Computed values

Formula	Space group	System	Theory	Bader charge of the K atom in charge state -2 [e]
cubic scandium oxide	Ia3̄	substitutional potassium on the scandium site, on the 8a site with 6 O neighbours at a mean 2.12 Å	DFT (r2SCAN)	0.78